Simulation summary

DFT-PBEsol predicts that monoclinic Ga5P3As2 (Cm, No. 8) has a cell volume per atom of 21 Å³ per atom. DFT-PBEsol gives monoclinic WMoO6 (P2_1, No. 4) (remark: doubtful) an electron effective mass m* of 0.46 m0. rev-vdW-DF2 gives trigonal Ga2SeS (P3m1, No. 156) (under an applied pressure of 4.5 GPa) a cell volume per atom of 21 Å³ per atom. HSE06@PBE gives In2Si2O7 (C2/m) (at 6 GPa) a calculated energy gap of 5.0 eV.